Calculated properties

compound, space group, case, method, strain-induced change in total energy [meV/atom], direction-averaged in-plane stress σip (positive for tension) [GPa]
LiCa2AgCl6, R3, "biaxial ε∥ = -1%, (0001) plane", PET-MAD-S 1.6 (machine-learned potential), 0.629, -0.433